First-principles data

1. Zr2Ti3Ir (R-3m), Ta atom occupying a Zr lattice site (Ta_{Zr}), 1-in-8 replacement: DFT (r2SCAN) density of states within about 0.4 eV of the Fermi level 1.059 states/eV per atom
2. BaCaMo2O8 (I-4): mBJ (remark: doubtful) mean electron mass 4.38 m_e
3. pyrite-type CdO2, N atom occupying an O lattice site (N_{O}), 1-in-16 replacement: revM11 theoretical widest gap near the Fermi level 2.932 eV, theoretical gap between filled and empty levels 0.000 eV, net spin moment of the cell 1 μB, largest spin moment on one atom 0.463 μB
4. ZrNbMn4 (P-3m1), (10-10) surface, 12.5 Å film: DFT (r2SCAN) net moment 1.8 μB/atom
5. ZrTaCr2O8 (Cmmm): DFT-PBEsol density of states within about 0.4 eV of the Fermi level 0.275 states/eV per atom, spin polarisation near the Fermi level 100 %, largest spin moment on one atom 2.165 μB
6. Mg2CdZn2O5 (C2), neutral Zn-site vacancy (V_{Zn}), supercell size: 30 atoms: BLYP net spin moment of the cell 2 μB, largest spin moment on one atom 0.358 μB
7. NbTi2Te6 (C2/m): r2SCAN+rVV10 energy of formation -0.7 eV/atom
8. Au5Cu (P-62m), Li atom occupying an Au lattice site (Li_{Au}) (next to 9 Au and 3 Cu), 1-in-30 replacement: DFT (r2SCAN) (remark: doubtful: the average over energy may be far from the value at the Fermi level itself, and can even change the other way) density of states within about 0.4 eV of the Fermi level 0.309 states/eV per atom
9. (10-10) Hf2Ni4ZnAl surface (P-3m1), thickness t = 3.5 Å: DFT (r2SCAN) mean distance to the nearest neighbour 2.377 Å, distance between the film's outermost nuclei 2.176 Å, shortest distance between two atoms 2.350 Å
10. AgBiSTe (P4/nmm), (100) surface, 9.4 Å film: r2SCAN+SOC electron affinity 4.9 eV
11. (110) Hf4ZrC5 surface (I4/m), thickness t = 5.2 Å: DFT (r2SCAN) work function 3.7 eV
12. (001) Hf3N4 surface (C2/m), thickness t = 5.4 Å: r2SCAN+rVV10 ionization energy 5.2 eV
13. beta-Al2TiO5, Sn atom occupying an Al lattice site (Sn_{Al}), 1-in-12 replacement: AM05 largest spin moment on one atom 0.253 μB
14. (001) SrAg2GeS4 surface (I222), thickness t = 11.4 Å: r2SCAN+SOC theoretical smallest direct gap 1.475 eV
15. K3NaZn2Sn2 (Pm), Sr atom occupying a K lattice site (Sr_{K}) (site 3 of 3), 1-in-12 replacement: PET-OMat-S (machine-learned potential) substitution energy -0.4 eV
16. (110) Cs2TaF2Br4 surface (C2/m), thickness t = 12.2 Å: BEEF-vdW work function 3.6 eV
17. (100) MgPb2S3 surface (Immm), thickness t = 7.9 Å: DFT (LDA) ionization energy 4.9 eV
18. (111) Ni8N surface (Fm-3m), thickness t = 8.2 Å: hybrid DFT (HSE06) largest spin moment on one atom 0.994 μB
19. ZrRhAl5 (P4/mmm), neutral Rh-site vacancy (V_{Rh}), supercell size: 28 atoms: OFR2 density of states within about 0.4 eV of the Fermi level 0.337 states/eV per atom
20. RbMnI3 (P6_3/mmc), Al atom occupying a Mn lattice site (Al_{Mn}), 1-in-6 replacement: DFT (r2SCAN) substitution energy 1.5 eV
21. (001) BaIrGe surface (P2_13), thickness t = 10.1 Å: DFT-PBEsol surface energy 0.9 J/m2
22. ThSi2-type YSi2 (I41/amd), Ag substituting for Y, 1 in 18: DFT (r2SCAN) substitution energy 4.1 eV
23. (11-20) ScCuIn surface (P6_3/mmc), thickness t = 6.7 Å: DFT (LDA) theoretical band gap 0.0 eV
24. (100) VCr8 surface (I4/mmm), thickness t = 17.0 Å: hybrid DFT (HSE06) (remark: doubtful: a missing or small moment may come from starting with too little spin, or none) density of states within about 0.2 eV of the Fermi level 0.497 states/eV per atom